## S_O substitutional defect near the interface of amorphous HfO$_2$ on 1L WS$_2$, a-HfO$_2$ side, 0.7 Å from interface 1, site with 2 Hf nearest neighbors
HSE06+D3(BJ) results
remark: one site in one model; a metastable level; not converged with the cell's size; this method missed its lab check
trap level E$_t$(+2/+1) measured from E$_V$ of the WS$_2$ monolayer: 1.19 eV
(+2/+1) CTL below the CBM of monolayer WS$_2$: 0.88 eV
thermodynamic charge-state transition energy (+2/+1) measured from the valence band top of amorphous HfO$_2$: 2.45 eV
E$_C$ − E$_t$ (+2/+1, a-HfO$_2$): 3.10 eV